First-principles data

According to r2SCAN meta-GGA, rhombohedral AlGaN₂ (space group R3m, rhombohedral) (under biaxial strain of +2% in the (101̄0) plane, other dimensions fixed) (remark: without LO-TO splitting) has a top optical phonon of 762 cm-1.
According to r2SCAN meta-GGA, Ra2CdSeO6 (space group Fm-3m) (on the lattice of Ra2ZnSeO6) (remark: without LO-TO splitting) has a top optical phonon of 700 cm-1.
At the PET-MAD-S 1.6 (machine-learned potential) level, monoclinic AlGa₃N₃Sb (space group Cm, monoclinic) (using the In₃AlN₃Sb cell parameters) (remark: without LO-TO splitting) shows a top optical phonon of 595 cm-1.
According to DFT (PBEsol), cubic GaHf₂Zn (space group Fm3̄m, cubic) (remark: without LO-TO splitting) has a top optical phonon of 179 cm-1.
At the HSE06 hybrid DFT level, MnRuPdAl (space group F-43m) (remark: not the ground state; without LO-TO splitting) shows a top optical phonon of 283 cm-1.
According to DFT (PBEsol), rhombohedral AsIn₂P (space group R3m, rhombohedral) (under biaxial strain of +3% in the (0001) plane, other dimensions fixed) (remark: without LO-TO splitting) has a top optical phonon of 301 cm-1.
At the r2SCAN meta-GGA level, tetragonal BaGaInS₄ (space group P4/nbm, tetragonal) (remark: without LO-TO splitting) shows a top optical phonon of 371 cm-1.
According to DFT (PBEsol), orthorhombic FeTi (space group Cmmm, orthorhombic) (using the MnFe cell parameters) (remark: without LO-TO splitting) has a top optical phonon of 406 cm-1.